Calculated properties

Calculations on perovskite bismuth indate (Pna2_1, #33) with HSEsol yield a computed band gap of 4.16 eV.
With HISS, we obtain for the (001) surface of Zr6N2O (Pnnm) (4.9 Å film) a computed band gap of 0.00 eV.
Calculations on a 2D sheet of monoclinic TlLiCl4 (C2/m, #12) (2 layers) with TASK yield a computed band gap of 3.27 eV.
Calculations on a 2D sheet of monoclinic Sn2TaS4Se2 (C2/m, #12) (2 layers) with mBEEF yield a computed band gap of 0.00 eV.
With PBEsol, we obtain for a (110)-oriented surface of tetragonal ZrScP2 (P4/mmm, #123) (10.5 Å film) a computed band gap of 0.00 eV.
With rev-vdW-DF2, we obtain for a (001)-oriented surface of orthorhombic Sn2Ni8Sb (Immm, #71) (16.4 Å film) a computed band gap of 0.00 eV.
With PBEsol, we obtain for a (11-20)-oriented surface of hexagonal Au3Pt (P-6m2, #187) (7.0 Å film) a computed band gap of 0.00 eV.
With evGW0@PBEsol, we obtain for AgInS2 (C2/m) a computed band gap of 2.07 eV. Experiment gives AgInS2 (phase not stated) a band gap of 1.9 eV.
Calculations on orthorhombic CuAgBaSe2 (Cmme, #67) with HSE06 yield a computed band gap of 1.90 eV.
With N12-SX, we obtain for a 2D sheet of trigonal AlGaSeS (P3m1, #156) (4 layers) a computed band gap of 1.15 eV.
With r²SCAN, we obtain for a (100)-oriented surface of tetragonal La2CaAs2 (P4/mbm, #127) (12.0 Å film) a computed band gap of 0.00 eV.
With B3PW91, we obtain for orthorhombic CdSr2Sb2 (Cmc2_1, #36) a computed band gap of 1.56 eV.